formula; space group; functional; remark; energy difference ΔE with respect to the P4/mmm ordered configuration [meV per atom]
cubic Nb2CN; Fd-3m, no. 227; GGA-PBEsol; doubtful: it includes the strain energy of another functional's geometry; -26.53
CaMgO2; Imma; GGA-PBE; -; -35.96
Li2BrCl; Fd-3m; GGA-PBEsol; -; -5.742
cubic SnPbS2; Fd-3m, no. 227; HSEsol; doubtful: it includes the strain energy of another functional's geometry; 6.308
TiNbN2; Fd-3m; LDA; doubtful: it includes the strain energy of another functional's geometry; -14.63
tetragonal Mg4SSeTe2; P4mm, no. 99; GGA-PBE; -; -36.60
ScAlN2; R-3m; GGA-PBE; doubtful: it includes the strain energy of another functional's geometry; -96.01
tetragonal Hf2TaNbC4; I4/mmm, no. 139; MS2; doubtful: it includes the strain energy of another functional's geometry; 5.912
cubic Sn3PbSeS3; Pm-3m, no. 221; rVV10; doubtful: it includes the strain energy of another functional's geometry; -6.571